First-principles data

- CHCHC(O)CHCCHC adsorbed on Ru(0001): rev-vdW-DF2 (remark: this method missed its lab check) formation energy E_f with respect to gaseous CH4, H2O and H2 6.24 eV